First-principles data

an O vacancy close to the o-HfO2(100)/a-SiO2 heterointerface (1.8 Å into the orthorhombic HfO2 from interface 1, total charge 0, reaction: the O vacancy + H2 → 2 H on its cations) was studied in HISS (remark: one path at one site in one model; an end point may not be fully relaxed; more than one step, with one saddle converged; the path dips below its end; not checked against measurements), where its E_TS − E_FS equals 1.82 eV. The reaction S(g) → S(surface) on initially bare 4H-SiC(11-20) after adsorption of 0.9 S per nm² (surface area of 1.07 nm² per cell) was studied in r²SCAN+rVV10 (remark: this method missed its lab check on metals), where its average reaction energy from zero to this coverage equals -4.52 eV. the surface reaction [CH3][N]1[Si]2[N]([CH3])[C]12[CH3]* → cyclo[C(CH3)(NCH3)N(CH3)Si]* on the (0001) facet of Co was studied in rev-vdW-DF2 (remark: further bonds break past the saddle), where its N-Si bond length in the transition state (breaking bond) equals 2.53 angstrom, its magnitude of the TS imaginary frequency with the slab atoms held fixed equals 41 cm-1, its total net Bader charge of the adsorbed species in the TS geometry equals 0.42 e and its E_ZPE(TS) − E_ZPE(IS) equals 0.00 eV. Co(CH2CHCH2)(CO)3 on the Co/Si-terminated (100) surface of CoSi at an initial H coverage of 15.4 atoms nm⁻² (in-plane cell area 1.56 nm²) was studied in RPBE//rev-vdW-DF2 (remark: the same calculation in rev-vdW-DF2 missed its lab check on clean surfaces; an adsorbed state may be short-lived), where its adsorption energy E_ads (negative = bound) equals 1.11 eV and its change in adsorbate binding energy from the clean surface (positive = weakened, negative = strengthened) equals 1.28 eV. the reaction Al(CH3)2Cl* → Al(CH3)2* + Cl* on Al-terminated γ-TiAl(110) precovered with 17.5 Al per nm² (1.37 nm² cell) was studied in optB88-vdW//rev-vdW-DF2 (remark: the same calculation in rev-vdW-DF2 missed its lab check on clean surfaces' barriers), where its TS energy vs. gas-phase reactant equals -0.88 eV and its ΔE_TS relative to the clean surface (gas-phase reference for both) equals 0.20 eV. Within HSE06 + one-dimensional multiphonon theory, a Ge dopant on a Zn site (Ge_Zn) in zinc-blende ZnS (space group F-43m, #216) (total magnetic moment 0 μB for q = +2 and 1 μB for q = +1) (remark: from an extrapolated curve; other routes probably dominate; such values missed their lab check badly, and real capture can be far faster) is found to have a direct NMP electron capture cross section, 300 K, charge state +2 of 7.1e-16 cm², a direct NMP electron capture cross section, 150 K, charge state +2 of 1.6e-16 cm², a direct NMP electron capture cross section, 450 K, charge state +2 of 2.5e-15 cm², a direct multiphonon rate coefficient for electron capture at T = 300 K into the defect with initial charge q = +2 of 1.9e-08 cm³/s and an E_a of the electron capture cross section around 300 K, defect initially in charge state +2 of 0.08 eV. the step MoCl5* + SiCl3* → MoCl4* + SiCl4* on the Mo/Si-terminated (110) facet of tetragonal MoSi2 was studied in rev-vdW-DF2 (remark: this method missed its lab check), where its ΔE‡ from the separately adsorbed reactants equals 0.80 eV. Within binary-encounter-Bethe (BEB) theory on G0W0 levels//ωB97X-D3(BJ), gaseous BFCl2 (name: dichlorofluoroborane) (remark: not checked against measurements) is found to have a ⟨σ_ion v⟩ for Maxwellian electrons at kT_e = 2 eV of 8.6e-17 m³/s, a ⟨σ_ion v⟩ for Maxwellian electrons at kT_e = 3 eV of 1e-15 m³/s, a ⟨σ_ion v⟩ for Maxwellian electrons at kT_e = 5 eV of 8.5e-15 m³/s and a ⟨σ_ion v⟩ for Maxwellian electrons at kT_e = 10 eV of 5.3e-14 m³/s. the reaction Ru(dmbd)(CO)3(g) + Al(CH3)3(g) → RuAl(s) + 9/4 CHCCCH(g) + 3 CO(g) + 29/4 H2(g) (dmbd: 2,3-dimethylbutadiene) was studied in ωB97M(2) with measured sublimation enthalpies and rev-vdW-DF2's formation energy of the solid (remark: the same calculation in ωB97M-V missed its lab check), where its ΔH(298 K) of reaction equals 12.38 eV. a substitutional H on an O site in amorphous indium germanium oxide (In/Ge = 5/1) (mean value over the sites) was studied in HSE06 (relaxed in HSE06) (remark: a learned potential made the glass; not checked against measurements), where its reaction energy of H2 gas with the vacancy to fill it, per H atom, charge 0 empty and +1 filled, Fermi level at the conduction band edge (CBM), negative if favorable equals -0.43 eV and its reaction energy of H2 gas with the vacancy to fill it, per H atom, charge +2 empty and +1 filled, Fermi level at the conduction band edge (CBM), negative if favorable equals -0.15 eV. A Ga atom (bonded to 4 O; to 5 O without the defect; 2.22 Å from the defect) at an O vacancy holding one H (charge +1; as H on metal; the missing O was bonded to 3 Ga; nearest metals Ga at 1.9 Å, Ga at 2.2 Å, Ga at 2.5 Å, Ga at 3.4 Å and Ga at 3.4 Å) in amorphous In-Ga-O with In:Ga = 1:5 was studied in r2SCAN meta-GGA (remark: such values missed their lab check; a learned potential made the glass; includes a lasting rearrangement of the glass), where its C_Q(⁷¹Ga) equals -22.9 MHz and its EFG tensor asymmetry equals 0.12. Random substitution of ruthenium by indium in hexagonal Ru (ruthenium) (space group P6_3/mmc, #194) (defect-to-lattice-site ratio 12.0:100, frozen ions, orientationally averaged) was studied in LDA + Kubo-Greenwood on PBEsol geometries, where its electrical resistivity in the T → 0 limit equals 77.3 μΩ·cm and its specific residual resistivity of the defects ρ_0/c equals 6.5 μΩ cm per % of sites. the cation fragmentation SiH2(NiPr2)⁺ → SiH2 + rearranged NiPr2⁺ in vacuo was studied in ωB97M-V//ωB97X-D3(BJ) (remark: not checked against measurements), where its energy of dissociation at 0 K equals 1.48 eV. an N vacancy near the interface of pseudomorphic Al0.5Ga0.5N on GaN(0001) (d = 4.2 Å from interface 1 into GaN, (0001) Ga-face of GaN abutting Al0.5Ga0.5N, NN: 4 Ga) was studied in HSE06 hybrid DFT (remark: one site in one model; this method missed its lab check), where its one third of the trace of the 69Ga hyperfine tensor A, atom with the most spin, charge state 0 equals 802.3 MHz. A Cd dopant on a Ga site (Cd_Ga) in monoclinic gallium oxide (charge +1, spin 1, on the Ga site with 6 O at a mean 2.00 Å, about Cs symmetry, nucleus: O with 2 Ga at 1.88 to 2.01 Å and 1 Cd at 2.17 Å, with the most spin, mean of 2 alike) was studied in PBEsol on HSE06 geometries, where its isotropic part of the ¹⁷O hyperfine tensor equals -7.51 MHz, its anisotropic part b of the ¹⁷O hyperfine interaction (A∥ = a_iso + 2b) equals -25.3 MHz, its eQV_zz/h at the ¹⁷O nucleus equals -5.30 MHz and its Voronoi spin population of the atom equals 0.328 electrons. Sb diffusion via vacancies in tetragonal WSi2 (tungsten disilicide) (space group I4/mmm, #139) (substitutional on the Si site, paired with a Si vacancy, chemical potentials limited by the elemental phases or spontaneous vacancy formation, competing compounds neglected) was studied in optB86b-vdW on r²SCAN geometries (remark: the same calculation in r2SCAN missed its lab check; may not be converged with the cell's size; diffusion in real samples may be far faster), where its diffusion activation energy at the equilibrium vacancy concentration under W-rich conditions equals 1.45 eV and its diffusion activation energy at the equilibrium vacancy concentration under Si-rich conditions equals 1.91 eV. a single W adatom on the Al(111) surface whose outermost layer is one-quarter In was studied in r²SCAN+rVV10 (remark: this method missed its lab check on metal adatoms; functionals disagree on its spin; the added element's arrangement is assumed; one such structure, met by chance), where its E_ad from the free atom, after surface incorporation or rearrangement equals -7.619 eV. A Hf dopant on a Zn site (Hf_Zn) in cubic S3 Se1 Zn4 (space group P-43m, #215) (atomically ordered alloy) was studied in r²SCAN with HSE06 band edges (remark: spin-orbit coupling matters here, and is left out; less sure for a partly filled d or f shell; the host's gap may be too narrow), where its (+2/+1) charge transition level above the VBM equals 2.04 eV, its (+2/+1) charge transition level below the CBM equals 1.00 eV, its (+1/0) charge transition level above the VBM equals 2.52 eV and its donor ionization energy (+1/0) equals 0.51 eV. A N–P defect pair (N_i–P_N) in GaN (gallium nitride) (charge 0, spin 1/2, about Cs symmetry, nucleus: N with 1 P at 1.61 Å and 3 Ga at 1.89 to 2.18 Å, part of the defect, 1.61 Å from the atom with the most spin) was studied in PBEsol on HSE06 geometries, where its isotropic part of the nitrogen-14 hyperfine tensor equals 4.07 MHz, its axial part b of the ¹⁴N hyperfine interaction (A∥ = a_iso + 2b) equals 8.19 MHz, its ¹⁴N nuclear quadrupole coupling constant equals -2.50 MHz and its Voronoi spin population of the atom equals 0.137 electrons. Within optB86b-vdW on r²SCAN geometries, a Ga dopant on a N site (Ga_N) in cubic WN (tungsten mononitride) (space group Pm-3m, #221) (remark: not checked against measurements) is found to have a heat of solution of gallium (references: bulk Ga, N2) of 3.72 eV. Within r²SCAN with HSE06 band edges, a Na dopant on a Ga site (Na_Ga) in luzonite-type Ga3AlAs4 (atomically ordered alloy) is found to have a q_max (stable charge states) of 0.00 e and a lowest stable charge state of -2 e. Within LAK on r²SCAN geometries, an In atom (bonded to 5 O; 3.84 Å from the defect) at an O vacancy (charge +2; the missing O was bonded to 2 In and 2 Ga; nearest metals Ga at 2.0 Å, Ga at 2.1 Å, In at 2.6 Å, In at 2.7 Å and In at 3.6 Å) in amorphous In-Ga-O with In:Ga = 3:1 (remark: such values missed their lab check, which had only other elements; a learned potential made the glass) is found to have a ¹¹⁵In NQCC (C_Q) of 198 MHz. A Hf atom (in Cl3Hf; bonded to 3 Cl, and to 2 F of the surface) of reacted HfCl4 (split into Cl3Hf (on F) and Cl (on Al)) on α-Al2O3(1-102) fluorinated to 8.2 terminal F plus 8.2 bridging F per nm² (θ = 0.82 nm⁻²) was studied in PBEsol ΔSCF on r²SCAN+rVV10 geometries (remark: not checked against measurements; the surface is metastable, as it has a lower form; other products may be lower; less sure for a transition metal in a compound), where its ΔBE(Hf 4f7/2) vs. gas-phase HfCl4 (reference Hf bonded to 4 Cl) equals 1.87 eV. the reaction Ni(tmeda)Cl2* + Al(N(CH3)2)2* → Ni(tmeda)Cl* + Al(N(CH3)2)2Cl* on Al-terminated NiAl(100) (tmeda: tetramethylethylenediamine) was studied in harmonic transition-state theory on rev-vdW-DF2 (remark: this method missed its lab check on barriers; the barrier may be far too high, as the path may not begin at the reactant's lowest pose), where its lg(k_f/s⁻¹) at 200 °C, site-normalised, unit coverages equals 0.1, its lg(k_f/s⁻¹) at 300 °C, site-normalised, unit coverages equals 2.5, its lg(k_f/s⁻¹) at 400 °C, site-normalised, unit coverages equals 4.2 and its log10 k_b (s⁻¹ per site, unit coverages) at 300 °C equals -1.3. Within PBEsol + Landauer transport, the sulfur-containing [1-10] symmetric tilt boundary Σ11(113) in bcc molybdenum (interstitial segregant, 1.01 atoms/nm² of boundary) (remark: the same calculation in r2SCAN missed its lab check on pure metals' clean boundaries; may not be converged) is found to have a segregation-induced change in GB specific resistance of -0.010 fΩ m², an area-specific resistance of 0.806 fΩ m², a mean reflection coefficient for electrons of 50.4 % and a Landauer G/A of 0.6252 ×10¹⁵ S/m². Within G0W0@ωB97X-D3(BJ)//ωB97X-D3(BJ), gaseous Si(nBu)Cl2 (name: butyldichlorosilicon) (remark: not checked against measurements) is found to have an E_B of occupied level 13 (numbered from the HOMO, degenerate levels grouped) of 15.2 eV, an E_B of occupied level 14 (numbered from the HOMO, degenerate levels grouped) of 16.2 eV, an E_B of occupied level 15 (numbered from the HOMO, degenerate levels grouped) of 16.8 eV, an E_B of occupied level 16 (numbered from the HOMO, degenerate levels grouped) of 17.1 eV, an E_B of occupied level 17 (numbered from the HOMO, degenerate levels grouped) of 19.7 eV and an E_B of occupied level 18 (numbered from the HOMO, degenerate levels grouped) of 21.2 eV. Within r²SCAN+rVV10, the AlN(10-10)-supported Ti_4 cluster (bare support) (putative global minimum, unreacted with the surface) (remark: this method missed its lab check; the intact adatom is only metastable; the flat form isn't level) is found to have an island binding energy per atom with respect to well-separated adatoms (> 0 if bound) of 0.40 eV and an energy required to detach a single atom from the cluster onto the bare surface as an isolated adatom of 0.72 eV. the reaction SiH3CH3* → CH3* + SiH3* on Ru/Si-terminated CsCl-type RuSi(110) precovered with 13.4 O per nm² (in-plane cell area 0.97 nm²) was studied in rev-vdW-DF2 (remark: this method missed its lab check on clean surfaces' barriers; the layer has a lower arrangement that the search missed; the surface itself rearranges; counts from the reactant's rearranged layer; the top may be too high, as its layer is in a higher form than the reactant's; may include a further rebuilding of the surface), where its TS energy vs. gas-phase reactant equals 3.56 eV. rock salt ZnO with Se on 8.33% of the anion sites (stress-free, Zn48O44Se4 cell) was studied in r²SCAN+rVV10, where its average volume per cation equals 21.35 Å^3. Within r2SCAN meta-GGA, a Nb dopant on a B site (Nb_B) in monoclinic Al7 B1 N8 (space group Cm, #8) (atomically ordered alloy) is found to have a shortest Nb–N bond length, q = +2 of 1.94 angstrom, a displacement of Nb from the lattice site in charge state +2 of 0.16 angstrom, a shortest Nb–N bond length, q = +1 of 1.96 angstrom, a displacement of Nb from the lattice site in charge state +1 of 0.26 angstrom, a shortest Nb–N bond length, q = 0 of 2.09 angstrom and a displacement of Nb from the lattice site in charge state 0 of 0.33 angstrom. Within rev-vdW-DF2, SiH2I2(ads) → SiHI2(ads) + H(ads) on NbSi2(10-12) (Si termination, Si precoverage 13.7 nm⁻²) (in-plane cell area 1.53 nm²) (remark: the layer has a lower arrangement that the search missed) is found to have a Si-H bond length in the transition state (breaking bond) of 1.66 angstrom, a magnitude of the TS imaginary frequency with the slab atoms held fixed of 102 cm-1, a total net Bader charge of the adsorbed species in the TS geometry of -0.28 e and an E_ZPE(TS) − E_ZPE(IS) of -0.09 eV. Within LAK on r²SCAN geometries, P-4m2 GaAlAs2 with 6.8×10²⁰ Se atoms/cm³ occupying 3.12% of the As positions (chemically ordered alloy, periodic neutral impurities, r2SCAN lattice of the undoped host, spin-orbit coupling neglected) (remark: not checked against measurements) is found to have a n/N_D of 1.